Calculated properties

- diffusion of the pair of substitutional Al and a vacancy on Si sites along the (211) twin boundary in C11b WSi2: RPBE (remark: not checked against measurements) energy of the defect at the boundary minus that of the same defect in bulk WSi₂ -0.86 eV